Q: What does r2SCAN give for a Na substitutional on Rb (Na(Rb)) in ordered Cs0.75Rb0.25Br [I4/mmm] (1-in-5 replacement)?
A: The substitution energy is 0.82 eV.

Task: estimate the r2SCAN result for Co1 Fe4 Si1 [P4/mmm].
Answer: atomic volume 11.4 Å^3/atom

Q: What does PET-OMAD-S (machine-learned potential) give for Hf2Ir [Fd-3m]?
A: The isotropic shear modulus μ (Hill approximation) is 47.03 GPa, the VRH Young's modulus is 128.1 GPa, the single-crystal elastic constant C11 is 225.4 GPa, the single-crystal elastic constant C12 is 118.3 GPa, the single-crystal elastic constant C44 is 43.12 GPa and the Poisson's ratio (Voigt–Reuss–Hill average) is 0.361.

Q: What does PET-OMat-S (machine-learned potential) give for a neutral Mg-on-Ca antisite defect (Mg(Ca)) in Ca1 Mg2 Rh1 [Pnma] (vs. pure elements, 32 atoms/cell)?
A: The defect formation energy is 0.38 eV.

Task: estimate the LDA result for Ga2 S4 Te1 [C2/m].
Answer: hole effective mass (harmonic mean over directions) 0.480 mₑ

Q: What does PET-OMat-S (machine-learned potential) give for Ge1 N1 Ni1 Sr1 [P4/nmm]?
A: The single-crystal elastic constant C44 is 41.53 GPa, the Poisson's ratio (Voigt–Reuss–Hill average) is 0.302, the longitudinal acoustic velocity (polycrystalline average) is 5.087 km/s, the polycrystalline shear wave velocity is 2.709 km/s and the θ_D^el is 352.5 K.

Task: estimate the r2SCAN result for Mo1 Ta8 V3 [I4mm].
Answer: formation energy from the elements -0.01 eV per atom

Q: What does N12 give for a (010)-oriented Hg2 In1 Se1 surface [C2/m] (10.2 Å slab)?
A: The EA is 4.05 eV.

Q: What does MACE-MPA-0 (machine-learned potential) give for the (110) surface of NbAu4 [I4/m] (4.5 Å film)?
A: The surface energy per unit area is 0.97 J/m2.

Q: What does r2SCAN give for Mo1 O4 Pb1 [I41md]?
A: The ρ is 7.046 g/cc, the mean NN distance is 1.955 Å, the unit cell dimension a is 7.006 Å, the cell parameter along the c axis is 7.050 Å, the average distance d_avg from Pb to the 6 nearest atoms is 2.460 Å and the average distance d_avg from Mo to the 6 nearest atoms is 1.989 Å.
Experiment gives Mo1 O4 Pb1 (scheelite, I41/a) a density of 6950 kg/m³ (298 K).

Q: What does PBEsol give for a neutral Ge vacancy (V(Ge)) (site 5 of 8) in Ge8 Mo1 Ta1 W2 [Pm] (24-atom supercell)?
A: The density of states N(E) averaged over approximately E_F ± 0.4 eV is 0.363 states/eV per atom.

Q: What does r2SCAN give for a (10-10)-oriented Ca3 Ga3 Ge2 Mn1 surface [P-62m] (18.1 Å slab)?
A: The surface energy per unit area is 1.01 J/m2.

Q: What does PBEsol give for a neutral Pt-on-Cu antisite defect (Pt(Cu)) (site 2 of 3) in Au1 Cu5 Pt6 [Immm] (vs. pure elements, 36 atoms/cell)?
A: The defect formation energy is 0.20 eV.

Task: estimate the r2SCAN result for a neutral H interstitial in NiCu6Zn [P4/mmm] (32-atom cell).
Answer: displacement d_max of the most displaced host atom 0.082 Å

Task: estimate the r2SCAN result for NiCu3Ru5 [Imm2].
Answer: formation energy from the elements 0.19 eV per atom

Q: What does r2SCAN give for a (010)-oriented Mo1 Ta1 surface [C2/m] (4.5 Å slab)?
A: The theoretical energy gap is 0.00 eV.

Q: What does r²SCAN+D3(BJ)-ATM give for a neutral O vacancy (V(O)) (next to 2 In) in Ba2 Br1 In1 O3 [P4/nmm] (28-atom supercell)?
A: The theoretical largest gap near E_F is 1.070 eV and the theoretical E_gap (HOMO-LUMO) is 1.070 eV.

Task: estimate the PET-OMat-S (machine-learned potential) result for As1 La1 N1 Ru1 [P4/nmm].
Answer: formation energy from the elements -0.86 eV per atom

Task: estimate the SevenNet-l3i5 (machine-learned potential) result for BaMgCu2 [R-3m] (remark: without LO-TO splitting).
Answer: highest phonon wavenumber at q = 0 (without LO–TO splitting) 250 cm-1

Task: estimate the PBEsol result for Au2 Ca1 Mg1 [P4/mmm].
Answer: formation energy from the elements -0.67 eV per atom

Q: What does PBEsol give for a (0001)-oriented Al2 Ge2 Yb1 surface [P-3m1] (6.7 Å slab)?
A: The surface energy per unit area is 0.99 J/m2.

Q: What does HSE06 give for Nb substituting for Hf (12-fold site) in Hf6GeAs2 [P31m] (1 in 18) (remark: doubtful: it includes the strain energy of another functional's geometry)?
A: The substitution energy is 0.41 eV.

Q: What does HSE12 give for Co1 Ta1 V1 [P4/nbm]?
A: The density of states N(E) averaged over approximately E_F ± 0.4 eV is 0.560 states/eV per atom.

Q: What does r²SCAN+D3(BJ) give for a neutral Lu-on-Ba antisite defect (Lu(Ba)) (site 2 of 2) in Ba2 In1 Lu1 Se5 [P21] (vs. pure elements, 36 atoms/cell)?
A: The defect formation energy is 2.08 eV.